Computed values

With ωB97M-V//ωB97X-D3(BJ), we obtain for the CrOCl⁻ + O dissociation channel of electron attachment to an isolated CrO<sub>2</sub>Cl molecule (remark: not checked against measurements; unsure, as CCSD(T) disagrees; the double hybrid and the other functionals disagree) a minimum energy thermochemically required for the reaction at 0 K of 2.22 eV.
Calculations on the band of the Si-H stretch of SiH bonded to three O (8 modes per cell) on α-cristobalite SiO2(101) with 4.9 Si-H per nm² (1.6 nm² surface cell) with DFT-PBEsol (remark: not checked against measurements) yield an integrated IR absorption intensity per cell, polarised along the surface normal of 230 km/mol.
With DFT-r2SCAN, we obtain for F_O in a-In<sub>2</sub>O<sub>3</sub> (at an O site with original In–O bond lengths of 2.09, 2.10 and 2.17 Å) (remark: a learned potential made the glass; not checked against measurements; one site in one model; in a larger cell the conduction band may take its electrons) an E<sub>c</sub> − ε(1+/1−) of -1.38 eV.
With harmonic transition-state theory on rev-vdW-DF2, we obtain for the dissociation of adsorbed SiH<sub>3</sub>Cl into adsorbed SiH<sub>3</sub> and Cl on Cu(111) (remark: this method missed its lab check on barriers) a lg(k<sub>fwd</sub>/s⁻¹) at 200 °C of 9.0, a lg(k<sub>fwd</sub>/s⁻¹) at 300 °C of 9.6, a lg(k<sub>fwd</sub>/s⁻¹) at 400 °C of 10.1, a log10 of the reverse rate coefficient in s⁻¹ per surface site at 300 °C, for unit coverages of the reacting species of 4.9 and a log10 of the reaction probability per gas-surface collision at 300 °C of -3.1.
Calculations on the reactant-side complex on the gas-phase pathway from HfCl<sub>4</sub> + Si(OH)(NH<sub>2</sub>)<sub>3</sub> to Hf(OSi(NH<sub>2</sub>)<sub>3</sub>)Cl<sub>3</sub> + HCl (singlet; second reactant: a molecular model of a silanol on nitride; surface modeled: silicon nitride) with ωB97M-V//ωB97X-D3(BJ) (remark: not checked against measurements) yield a 298 K enthalpy referenced to the isolated reactants of -138.7 kJ/mol.
With DFT-PBEsol, we obtain for IL-type (ilmenite) DyAlO<sub>3</sub> (cell relaxed at zero pressure) (remark: not checked against measurements; the ilmenite-type cell's phonons weren't tested) a relative phase energy E − E(perovskite) of 935.9 meV per formula unit.
With DFT-HSE06, we obtain for a Ga dangling bond (backed by three N) near the interface of SiO2 on the polar faces of Al0.25Ga0.75N (0.5 Å into the Al0.25Ga0.75N from interface 1, the metal face, (0001), of Al0.25Ga0.75N against SiO2) (remark: one site in one model) a M<sub>tot</sub> (spin) for charge state +1 of 0.00 μ_B, a Ga–N bond length, the shortest bond of the Ga atom, in charge state +1 of 1.927 Å and an intrinsic atomic orbital (IAO) partial charge of Ga in charge state +1 of 0.98 e.
With DFT-PBEsol, we obtain for Pca2₁ ZrO<sub>2</sub> with 3.12% Ba on cation sites, compensated by vacancies on 1.56% of O sites (ε = +3% (biaxial), (001) film, Zr<sub>31</sub>BaO<sub>63</sub> SQS supercell, uniform P reversal, oxygen moving across the cation planes via a Pbcm structure) (remark: not checked against measurements) a transition-state energy for polarization switching, relative to the initial polar state of 143.4 meV per formula unit, an energy of the polarization-reversed state with respect to the starting state, for a fixed dopant arrangement of 0.0 meV per formula unit and a P<sub>sp</sub> (half the switching charge along c) of 70.7 μC/cm².
With HSE06 ΔSCF, we obtain for a Ga atom (bonded to 4 O at 1.83 to 1.87 Å; 5.2 Å into the β-Ga2O3 from the interface) in a stack of amorphous Al2O3 on β-Ga2O3(-201) (remark: atoms' shifts narrowly missed their lab check; one small model of the interface; the glass has partly ordered) a Ga 2p core-level shift relative to the mean binding energy inside the β-Ga<sub>2</sub>O<sub>3</sub> of -0.11 eV.
Calculations on an F atom (bonded to Mo, and to Ru of the surface; F-Mo 1.98 Å, F-surface Ru 2.15 Å; one of 3 alike) of intact adsorbed MoF6 on clean Ru(0001) surface (surface concentration Γ = 0.99 nm⁻²) with r²SCAN+rVV10 (remark: at best metastable, as a reacted form is lower) yield a height z (z = 0 at the top heavy atom of the adsorbate-free surface) of 2.2 Å.
With ωB97M-V//ωB97X-D3(BJ), we obtain for Sn(NH<sub>2</sub>)<sub>2</sub> → Sn(NH<sub>2</sub>) + NH<sub>2</sub> (gas phase) (remark: not checked against measurements) a 0 K bond dissociation energy of 3.22 eV.
Calculations on orthorhombic Zr<sub>3</sub>Rh<sub>5</sub> (Cmcm) (r2SCAN-relaxed structure, b < c < a) with LAK yield a specific Sharvin conductance, (001) plane of 0.274 ×10¹⁵ S/m², a specific Sharvin conductance, (100) plane of 0.311 ×10¹⁵ S/m², a specific Sharvin conductance, (010) plane of 0.285 ×10¹⁵ S/m², a specific Sharvin conductance, (110) plane of 0.295 ×10¹⁵ S/m², a specific Sharvin conductance, (101) plane of 0.308 ×10¹⁵ S/m² and a specific Sharvin conductance, (011) plane of 0.283 ×10¹⁵ S/m².
With DFT-r2SCAN, we obtain for carbon incorporated interstitially at the coincidence phase boundary between (111)-oriented NiSi<sub>2</sub> and (111)-oriented cubic (3C) SiC with each terminated by Si (1.13 nm² of interface per solute atom, surface cell ratio 9:13, relative rotation 13.9°, residual SiC strain 2.9% / 2.9%) (remark: not checked against measurements; an idealized interface, with no sites tried inside the SiC) a ground-state-site segregation energy from an interstitial site in bulk NiSi<sub>2</sub> (negative if energetically favourable) of -1.87 eV.
With HSE06-D3//r²SCAN+rVV10, we obtain for PF<sub>3</sub> on hydroxylated α-Al<sub>2</sub>O<sub>3</sub>(0001) with 15.3 bridging OH per nm² (molecularly adsorbed at 0.73 per nm²) (remark: not checked against measurements) an adsorption energy, defined as E(adsorbate/surface) − E(surface) − E(free adsorbate) of -0.49 eV.
With ωB97X-D3(BJ), we obtain for gaseous ZrF(OH)2⁺ (singlet, cation of: fluorodihydroxozirconium) a distance between Zr and F of 1.867 Å, a r(Zr-O) (center to ligand) of 1.860 Å, a fluorine–zirconium–oxygen angle of 112 degrees and a ∠O–Zr–O of 113 degrees.
Calculations on the reaction C3H9Si* + H2O → C3H10OSi + H* at a full inhibitor layer of methoxytrimethylsilane (bound by SiMe3(OMe) + H* → SiC3H9* + CH4O; 2.5 per nm²) on a-HfO<sub>2</sub> with a surface OH coverage of 6.7 per nm² (10 Pa gas pressure, 1.19 nm² cell) with transition-state theory on rev-vdW-DF2//r²SCAN+rVV10 (remark: r2SCAN+rVV10 missed its lab check on layers' densities and losses; one patch of a glass that a learned potential made; with estimated vibrations) yield a log k (base 10, k in s⁻¹) for the surface reaction from the adsorbed state at 250 °C of -6.7.